According to PBEsol, BePb3S4 in C2/m has a mean Be-site bond distance (CN = 6) of 2.959 angstrom.